When MnW₄I₁₄ (space group Cm) is calculated with r²SCAN+U+rVV10, the ΔEf is -0.26 eV atom⁻¹.
We ran r2SCAN meta-GGA on CuCd₂InSe₄ (space group I4̄2m) and found that its ΔEf is -0.65 eV atom⁻¹.